Simulation summary

Li7VAs4 (space group C2/c) by DFT (r2SCAN) → ρ_calc 3.10 g/cc, energy relative to competing phases -21 meV/atom, energy of cohesion 3.04 eV/atom